First-principles data

* ZrIn₂ (I4₁/amd, #141), r²SCAN geometry: r2SCAN + Boltzmann transport with a constant mean free path (remark: not checked against measurements) three-axis average of the transverse orbital MR at a field-mean free path product of 100 T nm 3.2 %, three-axis average of the transverse orbital MR at a field-mean free path product of 1000 T nm 64 %, three-axis-averaged longitudinal orbital magnetoresistance at Bλ = 100 T·nm 1.3 %, three-axis-averaged longitudinal orbital magnetoresistance at Bλ = 1000 T·nm 28 %
* Al single atom on pristine 1T-phase TiS₂ monolayer, free-standing, at the energy maximum along the penetration reaction coordinate: r2SCAN+rVV10 energy cost of deforming the sheet 4.71 eV
* IGZO (P2/m, #10), complex of a substitutional magnesium impurity at the zinc site and a zinc-site vacancy, Ga and Zn ordered in rows, charge -1, spin 1/2, about C1 symmetry, nucleus: O with 3 In at 2.09 to 2.10 Å, 3.08 Å from the atom with the most spin: r2SCAN on HSE06 geometries (remark: this charge is never the stable one) CQ(¹⁷O) 2.84 MHz, Voronoi spin population of the atom 0.074 electrons
* amorphous In-Ga-Zn oxide (In:Ga:Zn = 1:3:2), Ga atom (with a share of the trapped electrons; neighbours O at 1.84, 1.96 and 2.03 Å; nearest metal Zn at 2.53 Å; 1.61 Å from the defect) at an O vacancy (charge 0; the missing O was bonded to 1 In, 1 Ga and 1 Zn; nearest metals Zn at 1.5 Å, Ga at 1.6 Å, In at 2.5 Å, Ga at 3.1 Å and Ga at 3.1 Å): HSE06 ΔSCF on r2SCAN geometries (remark: not checked against measurements; a learned potential made the glass) ΔBE(Ga 2p) relative to the Ga mean in the defect-free film -0.48 eV
* OH-terminated amorphous Al₂O₃ (7.2 OH nm⁻²), reaction [CH3S]* + MoO2Cl2 → Cl* + [CH3S]MoO2Cl at a full inhibitor layer of methanethiol (bound by MeSH + OH* → CH3S* + H2O; 4.5 per nm²), less one molecule per cell,, lateral cell area 1.11 nm², under 10 Pa of gas: transition-state theory on r2SCAN+rVV10 (remark: not checked against measurements; one patch of a glass that a learned potential made; the slab has a lower form; with estimated vibrations) Arrhenius activation energy of the reaction from the adsorbed state at 400 °C 1.12 eV, log10 of the forward prefactor in s⁻¹ at 400 °C, with the adsorbed state as the initial state 13.7, log10 k_fwd (k_fwd in s⁻¹, adsorbed reactant) at 400 °C 5.3, log10 of the rate constant of the reverse reaction in s⁻¹ at 400 °C 7.1, lg of the reactive collision probability at the surface at 400 °C -3.6
* an isolated pair of neutral Sc and Sr atoms, lowest electronic state found: scalar-relativistic r2SCAN highest occupied molecular orbital (HOMO) energy at r = 0.25 Å -3.06 eV, highest occupied molecular orbital (HOMO) energy at r = 0.3 Å -3.80 eV, highest occupied molecular orbital (HOMO) energy at r = 0.35 Å -3.92 eV, highest occupied molecular orbital (HOMO) energy at r = 0.4 Å -2.49 eV, highest occupied molecular orbital (HOMO) energy at r = 0.45 Å -2.50 eV, highest occupied molecular orbital (HOMO) energy at r = 0.5 Å -2.62 eV
* polar orthorhombic (Pca21) HfO2, (001) film at +1% biaxial strain, uniform polarization reversal with the polar and spacer layers swapping roles: r2SCAN meta-GGA (remark: the same calculation in r2SCAN+rVV10 missed its lab check; real films switch at far lower fields) intrinsic coercive field from max. dE/dP along the path, forward switching 18.3 MV/cm, Ec,int from the path's maximum slope, backward direction 17.8 MV/cm
* free pair of neutral chromium and iridium atoms, ΔE = E_pair − ΣE_atom, lowest electronic state identified: scalar-relativistic Hartree-Fock (remark: not checked against measurements; lacks spin-orbit coupling, which matters here) interaction energy at a separation of 1 Å 141.5 eV, interaction energy at a separation of 1.1 Å 86.73 eV, interaction energy at a separation of 1.2 Å 53.32 eV, interaction energy at a separation of 1.3 Å 33.23 eV, interaction energy at a separation of 1.4 Å 21.31 eV, interaction energy at a separation of 1.5 Å 14.22 eV